First-principles data

Crystal; Symmetry; Functional; Mean atomic volume [Å^3/atom]
Hf₂NbSiC₄; P3m1, No. 156; r2SCAN+D3(BJ); 14